Simulation summary

compound & case & theory & remark & substrate workfunction (WF) before SAM deposition [eV] \\
\hline
clean Mo(110) & ordered monolayer of the phosphonic acid C12H24F3O3P (R-PO(OH)2 → RPO3H* + ½ H2, R = 12,12,12-trifluorododecyl), 4.77 molecules per nm², 1 per cell & optB88-vdW on rev-vdW-DF2 geometries & not checked against measurements; noisy by about 0.05 eV & 4.85 \\
clean Cu(100) & ordered monolayer of the thiol C4H10S (R-SH → RS* + ½ H2, R = butyl), 5.26 molecules per nm², 2 per cell & rev-vdW-DF2 & not checked against measurements & 4.82 \\